Computed values

1. 2H-aluminum nitride, beryllium–germanium complex (Be$_{\mathrm{Al}}$–Ge$_{\mathrm{Al}}$), charge 0, atom: N with 1 Ge at 1.86 Å, 2 Al at 1.90 Å and 1 Be at 1.92 Å, 1.9 Å from the defect: r²SCAN N Bader charge q (ground state) -2.10 e, Bader charge difference Δq of N (defective minus pristine crystal) 0.31 e